Computed values

r2SCAN+rVV10 predicts that Y4SbSe3 in Cmmm has a mean Bader basin volume (Y) of 16.3 Å³, a mean Bader basin volume (Sb) of 39.2 Å³ and a mean Bader basin volume (Se) of 32.2 Å³.

r2SCAN+rVV10 predicts that barium beryllium zirconium sulfide (Ba₂BeZrS₅) in Cmc2₁, No. 36 has an energy above hull of 56 meV/atom, a cohesive energy of 5.27 eV/atom and a density of 4.09 g/cm³.

DFT (r2SCAN) gives ErAu intermetallic in Cmcm, No. 63 a mean Bader basin volume (Er) of 16.3 Å³ and a mean Bader basin volume (Au) of 29.3 Å³.

DFT (r2SCAN) gives MoIrGa intermetallic in I4mm, No. 107 a states at Fermi level with spin-orbit coupling of 0.63 per eV per atom.